{"formula": "orthorhombic Mo2SiC", "sg": "Imm2, #44", "xc": "HSE", "V/N [Å^3/atom]": 11.8}
{"formula": "Ga2NP", "sg": "R3m", "xc": "GGA-PBEsol", "V/N [Å^3/atom]": 15.5}
{"formula": "Sr2SCl2", "sg": "P-3m1", "xc": "rev-vdW-DF2", "V/N [Å^3/atom]": 28.5}
{"formula": "orthorhombic RuMo3CN", "sg": "Imm2, #44", "xc": "GGA-PBEsol", "V/N [Å^3/atom]": 11.8}